Calculated properties

| Compound | System | Theory | Remark | Reaction energy for separately adsorbed reactants and products [eV] |
|---|---|---|---|---|
| reaction Co(CH3CH(CH2)CH3)(tmeda)Cl* → Co(tmeda)Cl* + CH3CH(CH2)CH3* on Al/Co-terminated CoAl(110) | tmeda: tetramethylethylenediamine | rev-vdW-DF2 | this method puts whole depositions too far uphill; a bond is so stretched that an adsorbate may be little more than its pieces | -0.66 |